Computed values

initially bare amorphous HfO2, then modified (O replaced by 2 Br: 0.8 per nm²), recoil ejection of Hf from the surface, kick along the outward normal to the Hf atom, which has 5 Hf-O and 1 Hf-Br bonds to the surface and lies 1.65 Å below the highest atom, 1.19 nm² cell at 0 K
functional: DFT-r2SCAN
remark: not checked against measurements; a learned potential made the glass
frozen-atom removal energy (to take neutral Hf far away with every atom frozen): 23.60 eV